Computed values

formula; symmetry; case; theory; remark; result; observed
Zn6S4SeTe; P3m1; Sb_Zn center (site 3 of 6), site fraction 1/18; PBEsol; doubtful: the moment doesn't fit the electron count, so bands are partly filled on this k-mesh; "net spin moment of the cell 0.625 μB; largest spin moment on one atom 0.142 μB"; -
SnGe2O6; C2/c; Bi_Sn center, site fraction 1/4; r²SCAN+rVV10; -; "calculated widest gap near the Fermi level 1.983 eV; calculated gap between filled and empty levels 0.314 eV"; -
magnesium zinc oxide (Mg5ZnO6); -; (100)-oriented film, approx. thickness 13 Å, Cu instead of the outermost Mg; PBEsol; -; density of states within about 0.2 eV of the Fermi level 0.406 states/eV per atom; -
Ge2SbAuTe5; P3m1; I_Te center (next to 6 Ge), site fraction 1/20; LDA; doubtful: it includes the strain energy of another functional's geometry; substitution energy -0.2 eV; -
ordered Sn0.5Ge0.5; P63mc; P_Ge center, 5.56% P substitution; r2SCAN; -; "lattice constant a 4.335 Å; lattice constant c 7.082 Å; mean distance from the doped site to its 4 nearest neighbours 2.644 Å; change in volume per atom 0.140 %"; -
manganese phosphide (Mn2P); P-62m; -; PBEsol; -; "density of states within about 0.4 eV of the Fermi level 0.901 states/eV per atom; spin polarisation near the Fermi level 26.22 %; largest spin moment on one atom 2.681 μB"; ordered moment 1.68 μB (hexagonal, for Mn, 4.2 K, Mn II site)
titanium molybdenum nitride (TiMoN2); P-6m2; (11-20) facet, slab thickness = 7.1 Å; PET-OMAD-S (machine-learned potential); -; surface energy 2.3 J/m²; -
GeSb2SeTe3; -; ultrathin sheet, biaxial strain ε∥ = +1%; PBEsol; doubtful; electron affinity 4.1 eV; -
GaAl5P2As4(010) surface; Cm; slab thickness = 12.0 Å; PBE; -; electron affinity 4.2 eV; -
CdZn2O3; P3m1; neutral O vacancy (next to 1 Cd and 3 Zn), 24-atom cell; PBE; -; "mean outward shift of the defect site's first shell of neighbours -0.101 Å; largest shift of a host atom 0.405 Å"; -
delta′-Ti2N; I41/amd; (110) surface, 4.4 Å film; PBEsol; -; work function 3.3 eV; -
CsCl-type LiAg(110) surface; -; slab thickness = 17.6 Å; PBE+D3; -; work function 3.5 eV; -
Ga3Al3P5As; P1; V_Al⁰ center (next to 1 As and 3 P), 24-atom supercell; PBE; doubtful; "net spin moment of the cell 0.128 μB; largest spin moment on one atom 0.032 μB"; -
W2S3Se; P3m1; neutral S vacancy (site 1 of 3), 24-atom cell, from the pure elements; vdW-DF2; doubtful: it includes the strain energy of another functional's geometry; formation energy 2.4 eV; -
ordered PbS0.4Se0.6; C2/m; -; r2SCAN; -; "lattice constant a 14.29 Å; lattice constant b 4.313 Å; lattice constant c 10.56 Å"; -
LuScO2Br2; P4mm; sheet, 2 layers; PBE+D3(BJ); doubtful; ionization potential 7.3 eV; -
4H-SiC; P63mc; V_C⁰ center (site 1 of 2), supercell size: 32 atoms, chemical potential limit: C-rich; revPBE+D3(BJ); doubtful: it includes the strain energy of another functional's geometry; formation energy 4.5 eV; -
TaWMo intermetallic; I4mm; (110) facet, slab thickness = 6.7 Å; EAM (force field); -; surface energy 2.2 J/m²; -
ordered Mg0.5Zn0.5Al2O4; Cm; -; PBE; -; "lattice constant a 17.11 Å; lattice constant b 3.094 Å; lattice constant c 5.344 Å"; -
Tl2FeGeTe4; I-42m; -; SevenNet-l3i5 (machine-learned potential); -; bulk modulus 20 GPa; -
Hf2ZrCN2; Imm2; N_C⁰ center, 30-atom simulation cell, with respect to the elemental phases; PBE; -; formation energy -1.3 eV; -
ordered ZrS1.5Se0.5; P3m1; Sb_S center (site 1 of 3), site fraction 1/12; PBE+D3(BJ); -; substitution energy 3.0 eV; -
ordered GeS0.25Se0.5Te0.25; Pm; -; r²SCAN+rVV10; -; "calculated widest gap near the Fermi level 0.832 eV; calculated gap between filled and empty levels 0.832 eV"; -
TaSi4C5; R3m; Si_C⁰ center (site 5 of 5), 40-atom supercell; PBEsol; -; "mean outward shift of the defect site's first shell of neighbours 0.292 Å; largest shift of a host atom 0.702 Å"; -